Task: estimate the r2SCAN result for ScNiPtAl (space group F-43m).
Answer: electrons per atom (filled shells, Sc 3d) 2.0, band centre from the Fermi level (filled shells, Sc 3d) -2.95 eV, electrons per atom (filled shells, Ni 3d) 8.9, band centre from the Fermi level (filled shells, Ni 3d) -2.01 eV, electrons per atom (filled shells, Pt 5d) 9.0 and band centre from the Fermi level (filled shells, Pt 5d) -4.24 eV

Task: estimate the r2SCAN result for silver gallium sulfide (AgGa2S4) (space group P-42m, no. 111).
Answer: electrons per atom (filled shells, Ag 4d) 9.7, band centre from the Fermi level (filled shells, Ag 4d) -3.37 eV, electrons per atom (filled shells, Ga 4s) 0.9, band centre from the Fermi level (filled shells, Ga 4s) -7.75 eV, electrons per atom (filled shells, Ga 4p) 1.7 and electrons per atom (filled shells, S 3p) 4.6